Calculations on copper at the cadmium position (Cu_Cd) in Pb₃CdSSe₃ in P1 (1 out of 4) with r2SCAN+rVV10 (remark: doubtful: it includes the strain energy of another functional's geometry) yield a substitution energy of 1.8 eV.
With DFT (PBEsol), we obtain for cadmium at the indium position (Cd_In) (9-fold site) in Sr₂In₃ in C2/m (1 out of 18) a substitution energy of 0.3 eV.
With DFT (r2SCAN), we obtain for Sc substituting for Hf in HfMoGe in P31m (1 in 9) a substitution energy of 0.2 eV.
Calculations on zinc at the indium position (Zn_In) (site 3 of 3) in In₃GaAs₄ in P4̄m2 (1 out of 12) with r2SCAN+D3(BJ) (remark: doubtful: it includes the strain energy of another functional's geometry) yield a substitution energy of 0.7 eV.
Calculations on arsenic at the selenium position (As_Se) (site 3 of 7) in TiSn₃SSe₇ in Pm (1 out of 14) with HSE06+D3(BJ) yield a substitution energy of 1.8 eV.
Calculations on Cu substituting for Fe in cubic perovskite SrFeO3 in Pm-3m (1 in 8) with DFT-LDA (remark: doubtful: it includes the strain energy of another functional's geometry) yield a substitution energy of 2.9 eV.
With DFT (r2SCAN), we obtain for calcium at the magnesium position (Ca_Mg) in chalcopyrite MgSnSb₂ (1 out of 10) a substitution energy of -0.5 eV.
Calculations on molybdenum at the chromium position (Mo_Cr) in CrPt₅ in Amm2 (1 out of 6) with DFT (r2SCAN) yield a substitution energy of -0.4 eV.